| Crystal | Symmetry | Theory | Result |
|---|---|---|---|
| Cu2Zr7O16 | No. 70 | DFT-r2SCAN | energy of formation -3.17 eV per atom |
| Mg35Se | No. 6 | DFT-r2SCAN | net moment 0.00 μB per atom |